First-principles data

Within r2SCAN+rVV10, phosphorus-doped tetragonal HfO2 (P42/nmc), 12.5% of cation sites occupied by P, with compensating vacancies on 3.12% of cation sites (stress-free, one quasi-random Hf27P4O64 cell) (remark: the tetragonal cell is distorted, and is tetragonal only on average) is found to have a Q_Bader(P), mean of 3.88 e, a Q_Bader(Hf), mean of 2.73 e and a Q_Bader(O), mean of -1.40 e.